GaAl$_3$O$_6$ (Cm, no. 8), neutral O vacancy (site 5 of 6), 40-atom supercell, elemental reference states by PBE => energy of formation 6.35 eV
Co$_8$Nb$_3$ (C2/m, no. 12) by PBE => mean bond length at the Co site for 12-fold coordination 2.599 Å